With r²SCAN, we obtain for tetragonal TaV5Mo4 (space group P4/mmm) a states at the Fermi level of 0.94 per eV per atom. With r²SCAN, we obtain for tetragonal Mg2IrIn (space group I-4m2) a states at the Fermi level of 0.34 per eV per atom.